First-principles data

PBE+D3 run on rhombohedral InAlS3 (indium aluminum sulfide) in R32 finished: formation energy from the elements = -0.88 eV atom⁻¹
MACE-MPA-0 (machine-learned potential) run on orthorhombic ordered WSi1.5Ge0.5 in Amm2 finished: frequency of the lowest Γ-point optical mode (negative values denote imaginary frequencies) = 125.8 cm^-1
r2SCAN+SOC run on rhombohedral Pt-Ag-Cu compound PtAgCu3 in R3m, neutral antisite platinum on the silver sublattice, 35-atom cell, from the pure elements (remark: doubtful: it includes the strain energy of another functional's geometry) finished: formation energy E_f = -0.12 eV
PW91 run on hexagonal diamond Si in P63/mmc, (11-20) surface, 5.7 Å film, hydrogen-capped finished: conduction band minimum below the vacuum level = 3.07 eV